Crystal  Space group  Case  Theory  Density of states N(E) averaged over approximately EF ± 0.4 eV [states/eV per atom]
monoclinic SnHgCu2Se2Te2  No. 5  -  r2SCAN  0.114
ε-Ti2N  P42/mnm  Hf substituting for Ti, 25% Hf  HSE06  0.349
tetragonal RhLaSi3  No. 107  gallium-for-silicon substitution (Ga(Si)) (5-fold site), 16.7% Ga doping  LAK  0.299
rhombohedral InZn3Y4  No. 166  -  HSE06  0.583